{"compound": "otherwise H-saturated Si(001)(2×1)", "system": "reaction Sb(CH3)3(g) → Sb(CH3)2* + CH3* (dissociative adsorption) at neighbouring atoms of two dimers in one row (bare Si and bare Si), surface cell area 2.36 nm²", "method": "r2SCAN+rVV10", "bond distance of the new Sb-Si bond in the product state [Å]": 2.60, "bond distance of the new C-Si bond in the product state [Å]": 1.89}